excess Ni atom in non-crystalline As₂Se₃, charge state -1, averaged over the lowest-energy site in each cell by r²SCAN (remark: this method missed its lab check; a learned potential made the glass; the guest binds to a flaw of the glass in some cells) → nearest-neighbour distance from Ni 2.27 angstrom
GaP in F4̄3m, No. 216, Ni on Ga's site at the P core of the 90° Shockley partial, Burgers vector 1/6⟨112⟩, line along ⟨110⟩, glide plane (111), core structure: glide set, with the double-period reconstruction, one defect per 15.4 Å of line by r²SCAN → nearest-neighbour distance of Ni in the bulk, charge state -1 2.27 angstrom, Löwdin charge of Ni in the bulk, charge state -1 0.83 e, m_Hirshfeld(Ni) in the bulk, q = -1 1.23 Bohr magnetons